DFT results

| compound | theory | remark | result |
|---|---|---|---|
| I-42d AgGaS2(103) on I-42d AgInS2(103) | r²SCAN+rVV10 with HSE06 band edges | not checked against measurements | valence offset (film less substrate) -0.09 eV; conduction offset (film less substrate) 0.73 eV |
| Si0.09375Ge0.90625/MgS heterostructure, pseudomorphic on Hg0.25Mg0.75S(110) | HSE06 with spin–orbit coupling | this method failed a lab check: barrier for electrons | electron barrier from the first layer into the second 0.589 eV |
| trigonal Ni2In3(0001)/hexagonal WSe2(0001) interface | r²SCAN+rVV10 | - | shortest distance across 3.02 Å; interface dipole 0.18 eV |
| hexagonal MnBi(10-10)/cubic Mg2GeO4(110) interface | r²SCAN+rVV10 with HSE06 band edges | this method failed a lab check: a barrier's change between two metals on one substrate | electron barrier 1.19 eV; hole barrier 4.06 eV |
| Si(110)/Re2P interface | r²SCAN with HSE06 band edges | this method failed its lab check | electron barrier 0.52 eV; hole barrier 0.60 eV |
| hexagonal Co(0001)/hexagonal MoTe2(0001) interface | r²SCAN+rVV10 | - | shortest distance across 2.51 Å; interface dipole 0.92 eV |
| orthorhombic SrRuO3(010)/tetragonal Cu2WS4(001) interface | r²SCAN+rVV10 with HSE06 band edges | this method failed a lab check: a barrier's change between two metals on one substrate | electron barrier 1.11 eV; hole barrier 1.19 eV |
| Si(110)/ScSi interface, with segregated Y | r²SCAN with HSE06 band edges | this method failed its lab check | electron barrier 0.46 eV; hole barrier 0.66 eV |